According to r²SCAN, CoGa4 in I4/mmm has a net moment of 0.00 μB per atom.
According to r²SCAN, YVCo3 in R-3m has an energy of formation of -0.07 eV per atom.